{"compound": "the aqueous cleavage of the Si-F bond of Si(OH)2F-F by water (helped by HF)", "system": "3 further explicit waters, etchant at 1 mol/L, associative path", "method": "r2SCAN-D4/SMD//B3LYP-D4", "remark": "this method missed its lab check; the change with temperature is unreliable", "lg(k/s⁻¹) per bond from Eyring theory at 80 °C and c(etchant) = 1 mol/L": 4.3}
{"compound": "the aqueous cleavage of the Si-O bond of Si(OSiH3)(CH3)2-OSiH3 (a cluster model of a low-k organosilicate) by water (helped by H3PO4)", "system": "3 further explicit waters, etchant at 1 mol/L, direct path with no adduct", "method": "ωB97M-V/C-PCM//B3LYP-D4", "remark": "this method missed its lab check; the change with temperature is unreliable", "lg(k/s⁻¹) per bond from Eyring theory at 80 °C and c(etchant) = 1 mol/L": -5.5, "lg(k/s⁻¹) per bond from Eyring theory at 160 °C and c(etchant) = 1 mol/L": -4.0}
{"compound": "the aqueous oxidation of the Si-Si bond of Si(SiH3)2(OH)-SiH3 (a cluster model of silicon) by HO2⁻", "system": "4 further explicit waters, etchant at 1 mol/L, multistep oxidation", "method": "PBE0-D3(BJ)/SMD//B3LYP-D4", "remark": "this method missed its lab check; the change with temperature is unreliable", "lg(k/s⁻¹) per bond from Eyring theory at 80 °C and c(etchant) = 1 mol/L": 6.2}
{"compound": "aqueous cleavage of the Si-H bond of SiH-H on an edge of a ten-atom cage cut from silicon and capped with H, as on a (100) face (a cluster model of silicon) by HF2⁻", "system": "plus 3 explicit H2O, etchant conc. 1 M, proceeding associatively", "method": "r2SCAN-D4/SMD//B3LYP-D4", "remark": "this method missed its lab check; the change with temperature is unreliable; a structure keeps a stray imaginary mode; the vibrations don't confirm a saddle; B3LYP-D4 and ωB97M-V disagree, so the saddle may be misplaced", "lg(k/s⁻¹) per bond from Eyring theory at 80 °C and c(etchant) = 1 mol/L": -4.3}
{"compound": "aqueous cleavage of the Si-O bond of Si(CH2Cl)(OH)2-OSiH3 (a cluster model of a low-k film or a silane's monolayer) by HF", "system": "plus 3 explicit H2O, etchant conc. 1 M, proceeding associatively", "method": "r2SCAN-D4/SMD//B3LYP-D4", "remark": "this method missed its lab check; the change with temperature is unreliable", "lg(k/s⁻¹) per bond from Eyring theory at 80 °C and c(etchant) = 1 mol/L": 4.4}
{"compound": "the aqueous cleavage of the Si-H bond of Si(SiH3)F2-H (a cluster model of silicon) by HF", "system": "3 further explicit waters, etchant at 1 mol/L, associative path", "method": "r2SCAN-D4/SMD//B3LYP-D4", "remark": "this method missed its lab check; the change with temperature is unreliable", "lg(k/s⁻¹) per bond from Eyring theory at 80 °C and c(etchant) = 1 mol/L": 7.1}
{"compound": "the aqueous cleavage of the Si-N bond of Si(NH2)2-NH in the ring Si(NH2)2NH(SiH2NH)2 (a cluster model of silicon nitride) by water", "system": "3 further explicit waters, in pure water, associative path", "method": "r2SCAN-D4/SMD//B3LYP-D4", "remark": "this method missed its lab check; the change with temperature is unreliable; ωB97M-V's Si-N barriers are far below those from measured etch rates", "log10 of the Eyring rate constant per bond (s⁻¹) in pure water at 80 °C": 1.5, "log10 of the Eyring rate constant per bond (s⁻¹) in pure water at 160 °C": 2.0}
{"compound": "reaction of aqueous OH⁻ with Si(SiH₃)₃-Br (a cluster model of Si after halogen etching) that breaks the Si-Br bond", "system": "3 additional explicit water molecules, 1 M etchant, direct pathway without adduct formation", "method": "PBE0-D3(BJ)/SMD//B3LYP-D4", "remark": "this method missed its lab check; the change with temperature is unreliable; rough, as its top isn't a saddle", "lg(k/s⁻¹) per bond from Eyring theory at 80 °C and c(etchant) = 1 mol/L": 4.7}